optPBE-vdW predicts that a neutral H interstitial in ZrTi3Fe4 (P4/mmm) (32-atom cell, from the pure elements) (remark: doubtful: it includes the strain energy of another functional's geometry) has a ΔE_f of 0.26 eV. r2SCAN gives the point defect O(i)^0 in tetragonal Rh5PtNi2 (No. 139) (32-atom supercell, referenced to the pure elements) a ΔE_f of 1.13 eV. HSE06 predicts that the point defect Hf(Ru)^0 in tetragonal HfRuPtSi2 (No. 119) (45-atom supercell, referenced to the pure elements) (remark: doubtful: it includes the strain energy of another functional's geometry) has a ΔE_f of 2.11 eV. LDA predicts that a neutral Se-on-Te antisite (site 4 of 5) in Zn6SeTe5 (Cm) (36-atom cell, from the pure elements) (remark: doubtful: it includes the strain energy of another functional's geometry) has a ΔE_f of -0.22 eV. HSE06 gives a neutral Sr interstitial in SrCa2YPd (P4/mmm) (30-atom cell, from the pure elements) (remark: doubtful: it includes the strain energy of another functional's geometry) a ΔE_f of 0.72 eV. LDA predicts that the point defect Pt(i)^0 in monoclinic TiSn2PtS8 (No. 10) (24-atom supercell, referenced to the pure elements) (remark: doubtful: it relaxed to a cell whose proportions differ from the given one's by over 8%) has a ΔE_f of 0.57 eV. HSE06 predicts that the point defect O(i)^0 in tetragonal SrCu2B2O6 (No. 140) (44-atom supercell, referenced to the pure elements) (remark: not the ground state; doubtful: it includes the strain energy of another functional's geometry) has a ΔE_f of 2.74 eV. HSE06 predicts that a neutral Se vacancy (site 1 of 6) in BaB2SiSe6 (P1) (30-atom cell, from the pure elements) (remark: doubtful: it includes the strain energy of another functional's geometry) has a ΔE_f of 2.21 eV. PBEsol gives a neutral Se vacancy (site 1 of 4) in CdZn4Se4Te (Cm) (30-atom cell, from the pure elements) a ΔE_f of 2.95 eV. MACE-MPA-0 (machine-learned potential) gives the point defect v(Ni)^0 (8-fold site) in orthorhombic LaNi3Cu (No. 74) (30-atom supercell, referenced to the pure elements) a ΔE_f of 0.70 eV. BEEF-vdW predicts that the point defect H(i)^0 in monoclinic Pb4Cd3S7 (No. 8) (42-atom supercell, referenced to the pure elements) (remark: doubtful: it includes the strain energy of another functional's geometry) has a ΔE_f of 1.78 eV. HSE06 gives a neutral Ta-on-Hf antisite in HfTa2Nb2 (R-3m) (35-atom cell, from the pure elements) (remark: doubtful: it includes the strain energy of another functional's geometry) a ΔE_f of -0.32 eV. SevenNet-l3i5 (machine-learned potential) gives the point defect Va(V)^0 (next to 14 V) in orthorhombic V3Al (No. 65) (Al-rich environment, 36 atoms per supercell) a ΔE_f of 2.95 eV. optB88-vdW predicts that the point defect Se(W)^0 (next to 5 S and 1 Se) in monoclinic TaW3S7Se (No. 6) (24-atom supercell, referenced to the pure elements) (remark: doubtful: it includes the strain energy of another functional's geometry) has a ΔE_f of 6.06 eV. PBEsol gives the point defect v(Au)^0 (next to 3 Al, 3 Au and 3 Ga) in monoclinic Au3GaAl2 (No. 11) (24-atom supercell, referenced to the pure elements) a ΔE_f of 1.13 eV. PET-OMat-S (machine-learned potential) predicts that the point defect v(Sr)^0 in hexagonal SrAg3Ga2 (No. 191) (36-atom supercell, referenced to the pure elements) has a ΔE_f of 1.78 eV.